Computed values

* MnNi7 (I4/mmm): PET-OMat-S (machine-learned potential) bulk elastic modulus 183 GPa
* Ba3EuTi4O10 (I4/mmm): GGA-PBEsol bulk elastic modulus 135 GPa
* Zr4TaN4 (I4/m): PET-OMAD-S (machine-learned potential) bulk elastic modulus 221 GPa
* Ti2MnPt2CuMg2 (P-4m2): GGA-PBEsol bulk elastic modulus 157 GPa